| compound | case | method | remark | energy of the heaped or upright form less the flat-lying form [eV] |
|---|---|---|---|---|
| Pt cluster with 2 atoms on Co(0001) | unreacted with the surface | r²SCAN+rVV10 | this method missed its lab check | 3.15 |